Calculated properties

formula	space group	case	functional	remark	result
fluorite CaF₂	-	P incorporated on the F sublattice (P_F)	DFT-HSE06	an unsure finite-size correction; the carriers may be the host's own; a charge may not be stable; the host's gap may be too narrow	(6+/4+) CTL above the VBM 1.90 eV; (6+/4+) CTL below the CBM 7.54 eV
Hf interstitial inside the layer of free-standing monolayer 1T-HfSe₂	-	-	DFT-HSE06	a shallow level, mostly set by the cell's size; depends on the cell's size; the same atoms are lower as another defect; such values missed their lab check	(1+/0) CTL above the VBM 1.16 eV; (1+/0) CTL below the CBM 0.20 eV; position of the +1/0 defect transition level relative to E_vac -4.98 eV
monoclinic HfO2	P21/c	C on O's site, on the O site with 4 Hf neighbours at a mean 2.20 Å, net spin 1 μB at charge +1 and 0 μB at charge 0, in a metastable form at charge +1	HISS	one charge is never the lowest (negative U); this method missed its lab check	(1+/0) CTL above the VBM 3.47 eV; (1+/0) CTL below the CBM 3.10 eV
rock salt MgO	-	Zn incorporated on the Mg sublattice (Zn_Mg)	DD-RSH-CAM	the host's gap may be too wide	(1+/0) CTL above the VBM 1.14 eV; (1+/0) CTL below the CBM 7.39 eV
hafnon (HfSiO₄)	-	S incorporated on the O sublattice (S_O)	r²SCAN with HSE06 band edges	a charge may not be stable; the host's gap may be too narrow	(2+/1+) CTL above the VBM 1.66 eV; (2+/1+) CTL below the CBM 5.59 eV
N on O's site in amorphous In-Ga-Zn oxide (In:Ga:Zn = 1:2:1)	-	at an O site originally bonded to Ga at 1.82 Å, Ga at 1.85 Å, Ga at 2.09 Å	DFT-HSE06	a learned potential made the glass; not checked against measurements, and a related check on crystals missed; one site in one model; includes a lasting rearrangement of the glass	(1+/1-) CTL above the VBM 2.01 eV
interstitial O in amorphous In-Ga-Zn oxide (In:Ga:Zn = 3:2:1)	-	at a site where it rests at charge 0 as a peroxide ion, with O bonded to Ga at 1.97 Å, Ga at 2.02 Å, Zn at 2.15 Å, and O bonded to In at 2.18 Å, Zn at 2.24 Å	DFT-r2SCAN	a learned potential made the glass; not checked against measurements, and a related check on crystals missed; one site in one model	(0/2-) CTL above the VBM 0.89 eV
4H-SiC	-	interstitial B atom (Bᵢ)	r²SCAN with HSE06 band edges	a lower state may be missing; an unsure finite-size correction; the host's gap may be too narrow	(3+/2+) CTL above the VBM 1.00 eV; (3+/2+) CTL below the CBM 2.14 eV
Ir on Pd's site in free-standing monolayer PdS2 (pentagonal)	-	-	DFT-HSE06	such values missed their lab check	(1+/0) CTL above the VBM -0.11 eV; (1+/0) CTL below the CBM 2.30 eV; position of the +1/0 defect transition level relative to E_vac -6.32 eV; (0/1-) CTL above the VBM 1.65 eV; (0/1-) CTL below the CBM 0.54 eV; position of the 0/-1 defect transition level relative to E_vac -4.55 eV
oxygen interstitial (O_i) in amorphous In-Ga oxide with In:Ga = 3:1	-	at a site where it rests at charge 0 as a peroxide ion, with O bonded to In at 2.18 Å, In at 2.20 Å, In at 2.37 Å, and O bonded to Ga at 2.14 Å, In at 2.19 Å	DFT-HSE06	a learned potential made the glass; not checked against measurements, and a related check on crystals missed; one site in one model	(0/2-) CTL above the VBM 1.80 eV
monoclinic gallium(III) oxide	-	substitutional Tc impurity at the Ga site, at the Ga site with 6 O neighbors (average distance 2.00 Å), spin moment 2 μB in the +2 charge state and 3 μB in the +1 charge state	DD-r²SCAN	-	(2+/1+) CTL above the VBM 1.22 eV; (2+/1+) CTL below the CBM 4.32 eV
Sb_Sn point defect in unsupported puckered 2D SnSe	-	-	r²SCAN+rVV10 + spin-orbit coupling	the same atoms are lower as another defect; an unsure charge correction; such values missed their lab check	(1-/2-) CTL above the VBM 1.77 eV; (1-/2-) CTL below the CBM -0.47 eV; position of the -1/-2 defect transition level relative to E_vac -2.88 eV